## WMo3Se4Te4 (Imm2), neutral W-on-Mo antisite (next to 3 Se and 3 Te), 24-atom cell, from the pure elements
DFT (PBE) results
remark: doubtful: it includes the strain energy of another functional's geometry
formation energy: 0.3 eV

## TiSnS3Se (Ima2, no. 46), neutral tin vacancy, 24-atom cell, chemical potentials of the pure elements
DFT (PBE) results
formation energy: 2.3 eV

## SnPt2S3Se3 (P3m1, no. 156), neutral native tin interstitial, 36-atom cell, chemical potentials of the pure elements
r2SCAN+D3(BJ) results
formation energy: 1.3 eV

## ordered AlTe0.5Se0.5, neutral selenium vacancy in a sheet, 36-atom cell, chemical potentials of the pure elements
DFT (PBEsol) results
formation energy: 3.6 eV

## Zn2InAl3O8 (Cm, no. 8), neutral oxygen vacancy (site 2 of 8), 28-atom cell, chemical potentials of the pure elements
MACE-MPA-0 (machine-learned potential) results
formation energy: 5.4 eV

## rhombohedral tetraaluminium tricarbide, neutral native aluminum interstitial, biaxially strained by +1.5% in the (0001) plane, supercell of 49 atoms, aluminum-rich
DFT (LDA) results
remark: doubtful: it includes the strain energy of another functional's geometry
formation energy: 3.6 eV

## ZrWN2 (P-6m2), neutral Zr interstitial, 32-atom cell, from the pure elements
PET-MAD-S 1.6 (machine-learned potential) results
formation energy: 3.6 eV

## YSc5N6 (P2/m, no. 10), neutral nitrogen vacancy (site 3 of 4), 24-atom cell, chemical potentials of the pure elements
DFT (PBEsol) results
formation energy: 3.6 eV

## ordered Ge0.75Si0.25 (R-3m, no. 166), neutral germanium on the silicon site, Si-rich limit, 32-atom supercell
SevenNet-l3i5 (machine-learned potential) results
formation energy: -0.1 eV

## V2O5 (vanadia) (Pnma, no. 62), neutral oxygen vacancy (site 1 of 4), O-rich limit, 28-atom supercell
DFT (r2SCAN) results
remark: doubtful: it includes the strain energy of another functional's geometry
formation energy: 2.1 eV

## ordered Ta0.5Nb0.5N (Imm2, no. 44), neutral tantalum vacancy, 32-atom cell, chemical potentials of the pure elements
SevenNet-l3i5 (machine-learned potential) results
formation energy: 3.5 eV

## ordered Ga1.5Al0.5O3 (R3, no. 146), neutral oxygen vacancy (site 1 of 2), 40-atom cell, chemical potentials of the pure elements
DFT (LDA) results
remark: doubtful: it includes the strain energy of another functional's geometry
formation energy: 5.6 eV